Computed values

[r²SCAN+rVV10] Ca2HgF6 [R-3m]: cell volume per atom = 14.2 Å³/atom